DFT-PBEsol predicts that a 2-atom Rh nanocluster on OH- and H-functionalized Si(100)-(2×1) (one of each per dimer, all OH along one edge of the row) (energetically lowest form found, including reactive binding to the surface) (remark: the same calculation in r2SCAN+rVV10 missed its lab check; may include a change of the surface itself; an atom lies within the surface; it reacts with the surface, and a lower structure may well be missing) has a binding energy per atom relative to isolated adatoms (positive = bound) of 0.13 eV.
rev-vdW-DF2 predicts that Bi5 cluster adsorbed on monolayer WSe₂ (lowest-energy structure found, unreacted with the surface) (remark: the same calculation in r2SCAN+rVV10 missed its lab check) has a binding energy per atom relative to isolated adatoms (positive = bound) of 1.94 eV, a detachment energy of one atom to an isolated adatom of 1.44 eV, an average energy per atom needed to remove all atoms of the cluster from the surface to vacuum as free atoms of 2.28 eV and an energy required to break up into separate 3- and 2-atom clusters on the surface of 2.14 eV.
rev-vdW-DF2 predicts that a 3-atom Mo cluster on single-layer hexagonal BN (lowest-energy structure found, unreacted with the surface) (remark: the same calculation in r2SCAN+rVV10 missed its lab check) has a binding energy per atom relative to isolated adatoms (positive = bound) of 2.56 eV, a detachment energy of one atom to an isolated adatom of 3.28 eV, an E_f/atom, referenced to the bulk metal of 3.94 eV and an average energy per atom needed to remove all atoms of the cluster from the surface to vacuum as free atoms of 2.81 eV.
DFT-PBEsol predicts that a 4-atom manganese nucleus on the clean TiN(100) surface (lowest-energy structure found, unreacted with the surface) (remark: the same calculation in r2SCAN+rVV10 missed its lab check; a cluster changed between flat and heaped in this method) has a binding energy per atom relative to isolated adatoms (positive = bound) of 1.18 eV, a detachment energy of one atom to an isolated adatom of 2.42 eV, an average energy per atom needed to remove all atoms of the cluster from the surface to vacuum as free atoms of 3.03 eV and an energy required to break up into separate 2- and 2-atom clusters on the surface of 2.18 eV.
HSE06+D3(BJ)//r2SCAN+rVV10 gives a 6-atom Pt cluster on hydroxylated α-Al2O3(0001), with 15.3 bridging OH per nm² (lowest form found, unreacted with the surface) (remark: the same calculation in r2SCAN+rVV10 missed its lab check; the program warned about an electronic state) a binding energy per atom relative to isolated adatoms (positive = bound) of 1.64 eV, an average energy per atom needed to remove all atoms of the cluster from the surface to vacuum as free atoms of 3.43 eV and an energy required to break up into separate 4- and 2-atom clusters on the surface of 2.95 eV.
RPBE gives cluster of 2 Nb atoms on W(110) (lowest-energy structure found, unreacted with the surface) (remark: the same calculation in r2SCAN+rVV10 missed its lab check) a binding energy per atom relative to isolated adatoms (positive = bound) of 0.19 eV, a detachment energy of one atom to an isolated adatom of 0.37 eV, an E_f/atom, referenced to the bulk metal of 0.21 eV and an average energy per atom needed to remove all atoms of the cluster from the surface to vacuum as free atoms of 6.17 eV.
HSE06+D3(BJ)//r2SCAN+rVV10 gives 4-atom Ag cluster supported on α-cristobalite SiO₂(101) with a single-silanol density of 4.9 nm⁻² (lowest-energy structure found, unreacted with the surface) (remark: the same calculation in r2SCAN+rVV10 missed its lab check) a binding energy per atom relative to isolated adatoms (positive = bound) of 1.11 eV, an average energy per atom needed to remove all atoms of the cluster from the surface to vacuum as free atoms of 1.41 eV and an energy required to break up into separate 2- and 2-atom clusters on the surface of 0.74 eV.
RPBE gives cluster of 3 Sb atoms on Ta(110) (lowest-energy structure found, unreacted with the surface) (remark: the same calculation in r2SCAN+rVV10 missed its lab check) a binding energy per atom relative to isolated adatoms (positive = bound) of -0.03 eV, a detachment energy of one atom to an isolated adatom of -0.04 eV and an average energy per atom needed to remove all atoms of the cluster from the surface to vacuum as free atoms of 3.97 eV.
rev-vdW-DF2 gives Ni2 cluster adsorbed on monolayer MoSe₂ (lowest-energy structure found, unreacted with the surface) (remark: the same calculation in r2SCAN+rVV10 missed its lab check; rests on an intact structure that is metastable against reacting with the surface) a binding energy per atom relative to isolated adatoms (positive = bound) of -0.06 eV, a detachment energy of one atom to an isolated adatom of -0.12 eV and an E_f/atom, referenced to the bulk metal of 1.93 eV.
r2SCAN+rVV10 gives a cluster of 5 Pd atoms on adsorbate-free tetragonal W₂N(001) isostructural with β-Mo₂N (lowest-energy structure found, unreacted with the surface) (remark: this method missed its lab check; the slab's magnetism may be an artefact; the surface is metastable, as it has a lower form) a binding energy per atom relative to isolated adatoms (positive = bound) of 0.01 eV and an average energy per atom needed to remove all atoms of the cluster from the surface to vacuum as free atoms of 4.82 eV.
r2SCAN+rVV10 gives cluster of 3 Mg atoms on Cu(111) (lowest-energy structure found, unreacted with the surface) (remark: this method missed its lab check) a binding energy per atom relative to isolated adatoms (positive = bound) of -0.05 eV, a detachment energy of one atom to an isolated adatom of 0.02 eV, an E_f/atom, referenced to the bulk metal of -0.19 eV and an average energy per atom needed to remove all atoms of the cluster from the surface to vacuum as free atoms of 2.01 eV.
RPBE predicts that Mg_5/c-TaN(100) (clean surface, distorted cubic substrate) (lowest-energy structure found, unreacted with the surface) (remark: the same calculation in r2SCAN+rVV10 missed its lab check; a larger cell may hold a lower, longer shape; a soft, vacancy-free slab, unlike the real crystal) has a binding energy per atom relative to isolated adatoms (positive = bound) of 0.40 eV, a detachment energy of one atom to an isolated adatom of 0.56 eV, an E_f/atom, referenced to the bulk metal of 0.25 eV, an average energy per atom needed to remove all atoms of the cluster from the surface to vacuum as free atoms of 1.08 eV and an energy required to break up into separate 3- and 2-atom clusters on the surface of 0.38 eV.
DFT-PBEsol gives Al_2 on graphene (lowest-energy structure found, unreacted with the surface) (remark: the same calculation in r2SCAN+rVV10 missed its lab check) a binding energy per atom relative to isolated adatoms (positive = bound) of 0.03 eV, a detachment energy of one atom to an isolated adatom of 0.07 eV, an E_f/atom, referenced to the bulk metal of 2.51 eV and an average energy per atom needed to remove all atoms of the cluster from the surface to vacuum as free atoms of 1.30 eV.
r2SCAN+rVV10 gives a 2-atom copper nucleus on the clean TaC(100) surface (lowest-energy structure found, unreacted with the surface) (remark: this method missed its lab check) a binding energy per atom relative to isolated adatoms (positive = bound) of 0.57 eV, a detachment energy of one atom to an isolated adatom of 1.14 eV, an E_f/atom, referenced to the bulk metal of 1.02 eV and an average energy per atom needed to remove all atoms of the cluster from the surface to vacuum as free atoms of 3.12 eV.
DFT-PBEsol gives a 3-atom Rh cluster on bare wurtzite ZnO(10-10) (lowest form found, unreacted with the surface) (remark: the same calculation in r2SCAN+rVV10 missed its lab check) a binding energy per atom relative to isolated adatoms (positive = bound) of 1.35 eV, an E_f/atom, referenced to the bulk metal of 2.57 eV and an average energy per atom needed to remove all atoms of the cluster from the surface to vacuum as free atoms of 4.10 eV.
rev-vdW-DF2 predicts that a 6-atom Rh cluster on monolayer MoTe2 (lowest form found, unreacted with the surface) (remark: the same calculation in r2SCAN+rVV10 missed its lab check; rests on an intact structure that is metastable against reacting with the surface) has a binding energy per atom relative to isolated adatoms (positive = bound) of 0.80 eV, a detachment energy of one atom to an isolated adatom of 1.32 eV, an E_f/atom, referenced to the bulk metal of 1.94 eV, an average energy per atom needed to remove all atoms of the cluster from the surface to vacuum as free atoms of 4.17 eV, an energy required to break up into separate 4- and 2-atom clusters on the surface of 0.58 eV and an energy required to break up into separate 3- and 3-atom clusters on the surface of 2.30 eV.
r2SCAN+rVV10 predicts that Ir_2 cluster on the clean m-HfO₂(-111) surface (lowest-energy structure found, unreacted with the surface) (remark: this method missed its lab check; rests on an intact structure that is metastable against reacting with the surface) has a binding energy per atom relative to isolated adatoms (positive = bound) of 1.22 eV, a detachment energy of one atom to an isolated adatom of 2.44 eV, an E_f/atom, referenced to the bulk metal of 3.36 eV and an average energy per atom needed to remove all atoms of the cluster from the surface to vacuum as free atoms of 4.22 eV.
r2SCAN+rVV10 predicts that a 2-atom iridium nucleus on the clean RuO₂(110) surface (lowest-energy structure found, unreacted with the surface) (remark: this method missed its lab check; rests on an intact structure that is metastable against reacting with the surface; the slab's magnetism may be an artefact; a cluster changed between flat and heaped in this method) has a binding energy per atom relative to isolated adatoms (positive = bound) of 0.75 eV, a detachment energy of one atom to an isolated adatom of 1.50 eV, an E_f/atom, referenced to the bulk metal of 2.88 eV and an average energy per atom needed to remove all atoms of the cluster from the surface to vacuum as free atoms of 4.70 eV.
r2SCAN+rVV10 gives a 4-atom Pt cluster on a free monolayer of MoS2, with one top S in 16 missing (lowest form found, unreacted with the surface) (remark: this method missed its lab check; each separated part has a vacancy of its own) a binding energy per atom relative to isolated adatoms (positive = bound) of -1.15 eV, a detachment energy of one atom to an isolated adatom of -1.09 eV and an energy required to break up into separate 2- and 2-atom clusters on the surface of 0.13 eV.
HSE06+D3(BJ)//r2SCAN+rVV10 predicts that Mo_2 on ML 1T-HfS₂ (lowest-energy structure found, unreacted with the surface) (remark: the same calculation in r2SCAN+rVV10 missed its lab check; rests on an intact structure that is metastable against reacting with the surface) has a binding energy per atom relative to isolated adatoms (positive = bound) of -0.43 eV, a detachment energy of one atom to an isolated adatom of -0.86 eV and an average energy per atom needed to remove all atoms of the cluster from the surface to vacuum as free atoms of 2.88 eV.
RPBE predicts that cluster of 2 Ir atoms on Mo(110) (lowest-energy structure found, unreacted with the surface) (remark: the same calculation in r2SCAN+rVV10 missed its lab check) has a binding energy per atom relative to isolated adatoms (positive = bound) of -0.02 eV, a detachment energy of one atom to an isolated adatom of -0.03 eV, an E_f/atom, referenced to the bulk metal of -0.14 eV and an average energy per atom needed to remove all atoms of the cluster from the surface to vacuum as free atoms of 6.67 eV.
HSE06+D3(BJ)//r2SCAN+rVV10 predicts that a 2-atom rhodium nucleus on the clean MgO(100) surface (lowest-energy structure found, unreacted with the surface) (remark: the same calculation in r2SCAN+rVV10 missed its lab check) has a binding energy per atom relative to isolated adatoms (positive = bound) of 0.64 eV, a detachment energy of one atom to an isolated adatom of 1.28 eV and an average energy per atom needed to remove all atoms of the cluster from the surface to vacuum as free atoms of 2.11 eV.
r2SCAN+rVV10 gives a cluster of 2 copper atoms on a (100)-oriented Si₀.₅Ge₀.₅ substrate whose (2×1) surface is passivated with one H per dimer atom (lowest-energy structure found, unreacted with the surface) (remark: this method missed its lab check; an atom lies within the surface; includes the cost of raising sunken adatoms to the surface; rests on an intact structure that is metastable against reacting with the surface) a binding energy per atom relative to isolated adatoms (positive = bound) of 0.40 eV and a detachment energy of one atom to an isolated adatom of 0.79 eV.
rev-vdW-DF2 gives Mo_6 on ML 1T-PtSe₂ (lowest-energy structure found, unreacted with the surface) (remark: the same calculation in r2SCAN+rVV10 missed its lab check; a larger cell may hold a lower, longer shape; rests on an intact structure that is metastable against reacting with the surface) a binding energy per atom relative to isolated adatoms (positive = bound) of 2.13 eV, a detachment energy of one atom to an isolated adatom of 3.48 eV, an E_f/atom, referenced to the bulk metal of 2.31 eV, an average energy per atom needed to remove all atoms of the cluster from the surface to vacuum as free atoms of 4.45 eV, an energy required to break up into separate 4- and 2-atom clusters on the surface of 4.49 eV and an energy required to break up into separate 3- and 3-atom clusters on the surface of 3.93 eV.